bixbyite In2O3, C incorporated on the O sublattice adjacent to C incorporated on the O sublattice, lowest-energy structure taken separately for each charge; DD-r²SCAN (remark: not checked against measurements); P_min (q = +2, EF at VBM), lowest principal value of the elastic dipole tensor Pij (P > 0 for expansion): 5.9 eV; elastic dipole tensor, middle principal component, q = +2, EF at VBM, positive if the defect expands the lattice: 12.5 eV; elastic dipole tensor, max. principal value (q = +2, EF at VBM, > 0 for expansion): 17.7 eV
the reaction Al(CH2CHCH2)Cl* → Al(CH2CHCH2)* + Cl* on Al/Rh-terminated RhAl(110); rev-vdW-DF2 (remark: this method puts whole depositions too far uphill); reaction energy with each species adsorbed separately: 0.46 eV
dissociative electron capture by gaseous P(O)H to give PO + H⁻; PBE0-D3(BJ)//ωB97X-D3(BJ) (remark: not checked against measurements); 0 K thermochemical limit for the reaction: 2.10 eV
perovskite SrTiO3:Al,Ta (1 Al_Ti + 1 Ta_Ti per 8 f.u.), lowest-energy configuration found, zero stress, space group Pm, pseudocubic axes with a ≤ b ≤ c; DFT (LDA) (remark: not checked against measurements; omits the quantum motion that keeps real SrTiO3 non-polar; includes local shifts around the defects); mean polar displacement Δ_Ti along a: 0.020 Å; avg. Ti polar shift ∥ b: 0.019 Å; average c-axis polar displacement of titanium atoms: 0.000 Å
cyclo[C(CHCH)CHCHCHCHCH]* + O* → cyclo[C(CHC)CHCHCHCHCH]* + OH* on Ru(0001); harmonic transition-state theory on rev-vdW-DF2 (remark: this method missed its lab check on barriers); log10 of the site-normalized forward rate constant in s⁻¹ at unit coverages, 200 °C: -1.1; log10 of the site-normalized forward rate constant in s⁻¹ at unit coverages, 300 °C: 1.4; log10 of the site-normalized forward rate constant in s⁻¹ at unit coverages, 400 °C: 3.2; log10 of the reverse reaction rate per site in s⁻¹ at unit coverages and 300 °C: 5.2
amorphous SiO2 surface with a coverage of 4.1 OH/nm², etch step (*O)SiF3 + CH3F(g) → *OCH3 + SiF4(g) (CH3F breaking the last Si-O back bond; once the site has reacted with 2 HF), Si center with bond distances of 1.56, 1.57 and 1.57 Å to F and 1.60 Å to O before reaction, 1.60 Å bond cleaved, 1.45 nm² simulation cell; RPBE//r²SCAN+rVV10 (remark: not checked against measurements; one patch of a glass that a learned potential made; one site of one small amorphous model; the surface is metastable, as it has a lower form); E_ads = E(surface + reactant) − E(surface) − E(reactant): 0.10 eV; energy of the separated products relative to the separated reactants: -0.12 eV; rxn energy (sep. reactants → sep. products, best site found): -0.27 eV; adsorbed product complex energy with respect to the isolated reactants: 0.26 eV
Al(CH3)3 on Al-terminated θ-CuAl2(001) with 21.9 preadsorbed Cu atoms per nm², periodic surface cell of 1.46 square nanometres; rev-vdW-DF2 (remark: this method missed its lab check on clean surfaces; the surface itself rearranges; the layer rearranges into a lower form than its reference; an adsorbed state may be short-lived; the layer has a lower arrangement that the search missed; the layer is metastable); chemisorption or physisorption energy (negative if bound): -1.64 eV; change in adsorption energy relative to the clean surface (positive = weaker binding): -0.65 eV
amorphous oxide of In and Ga in the atomic ratio 1:1, 36 In atoms, defect-free quenched configuration #1; DFT-r2SCAN (remark: not checked against measurements; a learned potential made the glass); site-to-site standard deviation of the initial-state indium 1s core-level shift: 0.25 eV; minimum initial-state ΔBE(In 1s) referenced to the average BE: -0.60 eV; highest initial-state In 1s core-level shift (CLS) with respect to the atoms' mean binding energy: 0.50 eV